DFT results

compound & space group & system & method & remark & result \\
\hline
(110)-oriented Cu₂LaSbSn surface & P4/nmm & 6.6 Å slab & DFT-PBEsol & - & density of states within about 0.2 eV of the Fermi energy 0.396 states/eV per atom \\
Ti2GaC & R-3m & (11-20) surface, 4.6 Å film & DFT-PBEsol & - & density of states within about 0.2 eV of the Fermi energy 0.780 states/eV per atom \\
Al₃Ti₂ & - & (100) thin film, around 8 Å thick, {110} surface in the parent cubic setting, substitutional Mg on the outermost Al sites & hybrid DFT (HSE06) & - & density of states within about 0.2 eV of the Fermi energy 0.654 states/eV per atom \\
(001)-oriented CuHf₆Zn₅ surface & Immm & 6.9 Å slab & DFT-PBEsol & - & density of states within about 0.2 eV of the Fermi energy 1.101 states/eV per atom \\
(100)-oriented BaScSn surface & P4/nmm & 7.4 Å slab & DFT-PBEsol & - & density of states within about 0.2 eV of the Fermi energy 1.479 states/eV per atom \\
ScNi4As2 & P42/mnm & (001) surface, 9.3 Å film & DFT-PBEsol & - & density of states within about 0.2 eV of the Fermi energy 0.820 states/eV per atom \\
YCuSi & P-6m2 & - & DFT (r2SCAN) & - & density of states within about 0.2 eV of the Fermi energy 0.509 states/eV per atom; average band velocity magnitude at EF 4.730 10⁵ m/s \\
(110)-oriented AlPt₅ surface & P4/mmm & 9.8 Å slab & DFT-PBEsol & - & density of states within about 0.2 eV of the Fermi energy 1.074 states/eV per atom \\
(110)-oriented InRh₈ surface & I4/mmm & 11.5 Å slab & DFT-PBEsol & - & density of states within about 0.2 eV of the Fermi energy 1.631 states/eV per atom \\
(110)-oriented InY₂Zn surface & Fm3̄m & 7.7 Å slab & r²SCAN+SOC & doubtful & density of states within about 0.2 eV of the Fermi energy 0.776 states/eV per atom \\
Cu₅Pt & P2/m & - & DFT (r2SCAN) & - & density of states within about 0.2 eV of the Fermi energy 0.290 states/eV per atom \\
(112̄0)-oriented Hf₂S surface & P6₃/mmc & 8.4 Å slab & hybrid DFT (HSE06) & - & density of states within about 0.2 eV of the Fermi energy 0.416 states/eV per atom \\